Simulation summary

PrAg2In in Fm-3m, (110) surface by the study of adsorption in BEEF-vdW (on RPBE's structures) → Bayesian error estimate σ for the adsorption energy of oxygen (BEEF-vdW) 0.24 eV
TbO(NO3) in Aem2 by HSE06 hybrid DFT (remark: 4f levels left out) → calculated direct band gap 4.89 eV, calculated band gap including spin-orbit coupling 4.70 eV
La4Te2Cl3 in P-3m1 by r²SCAN+rVV10 → crystal density 5.59 g cm⁻³, energy relative to the most stable decomposition products 81 meV per atom, atomization energy per atom 4.90 eV atom⁻¹, electronic DOS g(E_F) 0.67 per eV per atom
ZrLu2O5 in P-1 by HSEsol → calculated direct band gap 5.07 eV, crystal density 8.43 g cm⁻³, energy relative to the most stable decomposition products 40 meV per atom
Sn6GeO8 in P63mc by r2SCAN meta-GGA → calculated bandgap energy 2.1 eV
CdSb-type ZnAs, (111) surface by r2SCAN meta-GGA → surface energy σ 0.5 J/m^2
La8SrBaSi6O26 in P3 by r2SCAN meta-GGA → ΔH_f -3.6 eV atom⁻¹
SnRh4Sb in Cmcm by r2SCAN meta-GGA → average volume per atom 16 A^3/atom